Simulation summary

hybrid DFT (HSE06) predicts that a native zirconium interstitial in perovskite calcium zirconium sulfide in No. 62 (remark: further charges may be stable) has a (3+/4+) transition level above the valence band of 1.50 eV, a (3+/4+) transition level below the conduction band of 0.53 eV, a (2+/3+) triple donor level above the valence band of 1.70 eV, a (2+/3+) triple donor level below the conduction band of 0.33 eV, a (+/2+) double donor level above the valence band of 1.92 eV and a (+/2+) double donor level below the conduction band of 0.11 eV.
r²SCAN+U predicts that GaVMoO6 in No. 102 has a ΔE_hull of 18 meV per atom.
r²SCAN+rVV10 gives Sb(0001) on SiO2(001) (α-cristobalite structure) (remark: this method failed a lab check: a work of adhesion's change between two substrates) an interfacial work of separation of 0.15 J/m^2, a work of adhesion (limited to the metal's work of cohesion) of 0.15 J/m^2 and a Young contact angle θY of 120 °.
DFT (r2SCAN) predicts that a strontium dopant on a lanthanum site next to a magnesium dopant on an aluminum site in rhombohedral lanthanum aluminum oxide in No. 167 (remark: a level of Mg_Al–Sr_La may be missing) has a (2-/0) transition level above the valence band of -0.30 eV.
r²SCAN+U predicts that MnCr2F8 in No. 121 has an rms atomic displacement of manganese per Cartesian direction at 298 K of 0.089 Å, an rms atomic displacement of chromium per Cartesian direction at 298 K of 0.070 Å and an rms atomic displacement of fluorine per Cartesian direction at 298 K of 0.101 Å.
DFT (r2SCAN) gives LaCeOs2P2O2 in No. 99 an EFG asymmetry (La) of 0.45, an EFG Vzz (Os) of 24.0 ×10²¹ V/m² and an EFG asymmetry (Os) of 0.01.
r²SCAN+U shifted to the HSE06 gap gives RbMnP2O7 in No. 14 a direct absorption edge (α = 10 μm⁻¹) of 4.81 eV.
r²SCAN+SOC predicts that ZnCrTeO6 in No. 163 has a magnetic anisotropy constant K of 0.061 MJ/m³ and a magnetic anisotropy energy (MAE) of 0.037 meV per magnetic atom.
r²SCAN+rVV10 with HSE06 band edges gives a fluorine dopant on an oxygen site in C7H7LiO4 in No. 14 (position 4e, fractional coordinates 0.07, 0.14, 0.79, with the crystal's decomposition phases as atomic reservoirs) an energy of formation for net charge +1 with the electron chemical potential at the VBM of -0.31 eV.
DFT (r2SCAN) predicts that Sc12Co6Zn in No. 204 has a mean spins by Hirshfeld partitioning (Co) of 0.72 μB.
DFT (r2SCAN) predicts that a dilute oxygen dopant on a phosphorus site in WC-type molybdenum phosphide (remark: with a chemical potential of -1.42 eV for the replaced atom) has a heat of solution ΔH_sol from the pure element of -0.70 eV.
r²SCAN with HSE06 band edges predicts that interstitial B in Al4B6O15 in R3 (in the growth that favours it most) (remark: further charges may be stable) has an energy of formation for net charge +3 with the electron chemical potential at the VBM of -5.67 eV and an energy of formation for net charge +1 with the electron chemical potential at the VBM of -0.16 eV.
r²SCAN+U predicts that Ba3NiO4 in No. 148 has a VB1–VB2 splitting in the spin channel of the VBM of 0.00 eV.
DFT (r2SCAN) gives Zr2MnIr3Si4 in P-4m2 an absolute value of eQV_zz/h at the manganese nucleus of 1.82 MHz and a frequency of the uppermost Mn NQR line of 0.545 MHz.
r²SCAN+rVV10 with HSE06 band edges gives a DyH2 (110) contact on rhombohedral GeTe (11-20) (remark: this method failed a lab check: a barrier's change between two metals on one substrate; 4f levels left out) a hole Schottky barrier of 0.31 eV.
r²SCAN+SOC predicts that Zr6FeGa2 in No. 189 has a magnetic anisotropy constant K of 0.057 MJ/m³ and a magnetic anisotropy energy (MAE) of 0.063 meV per magnetic atom.
DFT (r2SCAN) predicts that the Mössbauer hyperfine parameters of 193Ir in La6IrSn2 in No. 189 has a Mössbauer quadrupole splitting of iridium of 2.77 mm/s, an EFG Vzz (Ir) of 18.0 ×10²¹ V/m² and an EFG asymmetry (Ir) of 0.07.
r²SCAN+SOC predicts that Y2MnO4(AsO4) in No. 119 has a Mn orbital moment for magnetization along [0.06 0 1] of -0.027 μ_B.
r²SCAN+SOC gives electron carriers in LaHO (lanthanum oxyhydride) in No. 129 a maximum PF/τ at 600 K of 17 ×10¹⁰ W/(m K² s) and a maximum PF/τ at 900 K of 31 ×10¹⁰ W/(m K² s).
DFT (r2SCAN) predicts that K3Na2IrO6 in No. 12 has an electronic density of states N(EF) with SO coupling of 0.27 per eV per atom.
HSE06+SOC gives Ba2ZrTaS6 in No. 14 an undoped Seebeck coefficient at 300 K in the density-of-states scattering model of -2 uV/K, an undoped Seebeck coefficient at 600 K in the density-of-states scattering model of -6 uV/K and an undoped Seebeck coefficient at 900 K in the density-of-states scattering model of -9 uV/K.
DFT (r2SCAN) predicts that ScTa6Cl18 in R-3 has a computed band gap of 0.3 eV.
DFT (r2SCAN) predicts that ordered NiPSe1.5S1.5 in No. 1 has an antiferromagnetic transition temperature of 120 K, a mean-field critical temperature of 225 K, a magnon band width of 72 meV, a maximum magnon velocity of 43 km/s and a smallest spin wave velocity of 5.3 km/s.
DFT (r2SCAN) predicts that TmPdIn in No. 189 has a lowest volume plasmon energy Ep of 12.40 eV.
DFT (r2SCAN) gives Mg2Zr2Zn in No. 139 an elastic anisotropy (universal index) of 1.5.
DFT (r2SCAN) predicts that Y3CuZn in No. 63 has an absolute value of eQV_zz/h at the zinc nucleus of 0.557 MHz and a frequency of the uppermost Zn NQR line of 0.159 MHz.
DFT (r2SCAN) predicts that Sc3RhPtGa3Ge in No. 174 has an EFG Vzz (Pt) of 34.8 ×10²¹ V/m² and an EFG asymmetry (Pt) of 0.00.
r²SCAN+rVV10 with HSE06 band edges predicts that I-42m Cu2ZnSiTe4(001) on Pnma LaAsTe(101) (remark: this method missed its lab check) has a hole barrier from Cu2ZnSiTe4 into LaAsTe of -0.08 eV.
HSE06+SOC gives hole carriers in Sr(OH)Cl·4H2O in No. 2 (remark: The holes are so heavy that they may hop rather than move in bands, which the calculation assumes) a Seebeck coefficient at 300 K and a carrier concentration of 1e+18 cm⁻³ of 760 uV/K, a Seebeck coefficient at 300 K and a carrier concentration of 1e+19 cm⁻³ of 562 uV/K, a Seebeck coefficient at 300 K and a carrier concentration of 1e+20 cm⁻³ of 363 uV/K and a Seebeck coefficient at 300 K and a carrier concentration of 1e+21 cm⁻³ of 160 uV/K.
r²SCAN+rVV10 with HSE06 band edges gives Bi2Te3 (0001) with a XeF2 (110) overlayer a hole barrier from XeF2 into Bi2Te3 of -2.66 eV and an electron barrier from Bi2Te3 into XeF2 of 1.13 eV.
r²SCAN+rVV10 predicts that trigonal SiO2 (01-11) with a MgF2 (100) overlayer has an interfacial work of separation of 1.03 J/m^2 and an interface dipole (ID) of 0.70 eV.
DFT (r2SCAN) gives Sc2Ru12P7 in No. 174 a smallest principal Drude plasma energy ħω_p of 1.35 eV, a lowest volume plasmon energy Ep of 22.39 eV and a hyperbolic spectral bandwidth Δ(ħω) of 0.00 eV.